First-principles data

HSEsol+SOC run on Nb2PtAu [P4/mmm], on the lattice of Nb2PtNi finished: calculated bandgap = 0.00 eV
HISS run on Mg3LaAl8 [P3m1] finished: calculated bandgap = 0.00 eV
GW (G0W0 from r2SCAN) run on ZrRuAl2 [F-43m] finished: calculated bandgap = 0.28 eV
HSE12s run on MgRh5 [R32], +2.4% biaxial strain in the (0001) plane, other dimensions held finished: calculated bandgap = 0.00 eV